Calculated properties

Crystal  Space group  Theory  Mean atomic volume [Å³/atom]
Ag2W2ZrHf  Imma  GGA-PBEsol  18
Co4CaSrN4  I422  PET-OMat-S (machine-learned potential)  15